First-principles data

* hexagonal FePd7 (P63/mmc): r²SCAN net spin moment 0.75 Bohr magnetons per atom
* cubic Na2RuVO6 (Fm-3m): r²SCAN net spin moment 0.00 Bohr magnetons per atom
* orthorhombic MoSi2 (Cccm): PBE net spin moment 0.00 Bohr magnetons per atom
* orthorhombic Ra2Ba3Br10 (Amm2): r2SCAN+rVV10 net spin moment 0.00 Bohr magnetons per atom
* monoclinic TlEuCu2O4 (P2/m): r²SCAN net spin moment 0.75 Bohr magnetons per atom
* Mn3Fe3Ge2P (P-62m): r²SCAN net spin moment 1.60 Bohr magnetons per atom
* Pt2Mo-type VNi2 (Immm): PBE net spin moment 0.00 Bohr magnetons per atom
* tetragonal CrRe2O6 (P42/mnm): r²SCAN net spin moment 0.00 Bohr magnetons per atom
* CsSr3GeCl3 (Pm-3m): HSEsol net spin moment 0.00 Bohr magnetons per atom
* orthorhombic LiMgN: HSE06 net spin moment 0.00 Bohr magnetons per atom
* orthorhombic Cs2CoI4 (Pnma): r2SCAN+rVV10 net spin moment 0.00 Bohr magnetons per atom
* tetragonal TaVSi (I4/mmm): r²SCAN net spin moment 0.00 Bohr magnetons per atom
* cubic K2MnF6: r²SCAN net spin moment 0.00 Bohr magnetons per atom
* Rb4RuH6 (Im-3m): r2SCAN+rVV10 net spin moment 0.00 Bohr magnetons per atom
* monoclinic Li2CrMoS4 (P2/c): r²SCAN net spin moment 0.00 Bohr magnetons per atom
* orthorhombic BaMgThO4 (Cmc21): r²SCAN net spin moment 0.00 Bohr magnetons per atom
* cubic Li2ZnSi (F-43m): r²SCAN net spin moment 0.00 Bohr magnetons per atom
* monoclinic MnCrGeO6 (C2/m): r2SCAN+U (remark: the magnetic order is undecided) net spin moment 0.00 Bohr magnetons per atom
* tetragonal CaAuAl3 (I4mm): r²SCAN net spin moment 0.00 Bohr magnetons per atom
* monoclinic K2SO4 (C2/m): PBE net spin moment 0.00 Bohr magnetons per atom
* RbCaAs (F-43m): r2SCAN+rVV10 net spin moment 0.00 Bohr magnetons per atom
* rhombohedral La2IrI2 (R-3m): r2SCAN+D3 net spin moment 0.00 Bohr magnetons per atom
* KVO3 (C2/c): PBEsol net spin moment 0.00 Bohr magnetons per atom
* orthorhombic TeO2 (Pnma): r²SCAN net spin moment 0.00 Bohr magnetons per atom